DFT results

crystal; symmetry; functional; plasma frequency [eV]; rms Fermi velocity [×10⁵ m/s]; resistivity times mean free path [×10⁻¹⁶ Ω m²]; lowest plasma frequency [eV]; highest plasma frequency [eV]; resistivity times mean free path along best axis [×10⁻¹⁶ Ω m²]
Al8Cr4Er; I4/mmm; r²SCAN; 2.16; 3.22; 36.1; 1.56; 2.40; 29.8
AlInCu2Pt2Zr2; P-4m2; r²SCAN; 2.91; 3.77; 23.9; 2.79; 2.97; 23.6
InZn2Sc2; Cmmm; r²SCAN; 4.49; 4.45; 11.5; 3.99; 5.06; 9.28
Bi2MgSc6; P-62m; r²SCAN; 2.05; 2.14; 27.8; 1.64; 2.68; 17.3